Simulation summary

Calculations on TiTaGe [P-62m] with optPBE-vdW yield a density of states within about 0.4 eV of the Fermi energy of 0.810 states/eV per atom.

With DFT (PBEsol), we obtain for He$_\text{i}^{0}$ in Pd$_9$Ag$_2$Sn [P4/mmm] (24-atom cell) a density of states within about 0.4 eV of the Fermi energy of 0.828 states/eV per atom.

With OFR2, we obtain for Hf$_\text{Nb}$ in delta′-NbN [P6$_3$/mmc] (1 in 18) a density of states within about 0.4 eV of the Fermi energy of 0.243 states/eV per atom.

With HSE06 hybrid DFT, we obtain for ordered TaPd$_9$In$_{0.5}$Ga$_{1.5}$ [I4/mmm] a density of states within about 0.4 eV of the Fermi energy of 0.241 states/eV per atom.

With DFT (PBEsol), we obtain for Vac$_\text{Co}^{0}$ (4-fold site) in FeCo$_6$P$_4$ [P$\bar{6}$m2] (33-atom cell) (remark: not the ground state) a density of states within about 0.4 eV of the Fermi energy of 0.787 states/eV per atom, a spin polarization ratio near the Fermi energy of -32.24 %, a net magnetic moment of the simulation cell (spin only) of 6.297 μB and a highest spin moment of any atom of 2.702 μB.

Calculations on C$_\text{N}$ in Np$_2$NSb [R$\bar{3}$m] (25% C) with DFT (PBEsol) yield a density of states within about 0.4 eV of the Fermi energy of 2.407 states/eV per atom, a spin polarization ratio near the Fermi energy of 69.99 %, a net magnetic moment of the simulation cell (spin only) of 28.63 μB and a highest spin moment of any atom of 2.864 μB.

With HSE06 hybrid DFT, we obtain for Va$_\text{C}^{0}$ in Zr$_3$VC$_2$ [P6$_3$/mmc] (36-atom cell) (remark: not the ground state; doubtful: the cells may differ in a second way, such as a distortion that only some of them made, so their differences needn't come from the stated change) a density of states within about 0.4 eV of the Fermi energy of 0.440 states/eV per atom, a spin polarization ratio near the Fermi energy of -23.41 %, a net magnetic moment of the simulation cell (spin only) of 10.89 μB and a highest spin moment of any atom of 2.142 μB.

With r2SCAN-L, we obtain for SrAg3Ga9 [P-1] a density of states within about 0.4 eV of the Fermi energy of 0.339 states/eV per atom.